DFT results

isolated Rh adatom on W(110) by r2SCAN+rVV10 -> closest W separation at the diffusion saddle point (lowest-barrier hop) 2.39 angstrom, perpendicular height at the transition state for the most favourable hop, referenced to the clean surface's highest atom 1.91 angstrom, QTAIM (Bader) charge at the saddle point of the lowest-barrier hop -0.59 e, size of the adatom's Hirshfeld spin moment at the activated state of the easiest hop 0.00 μB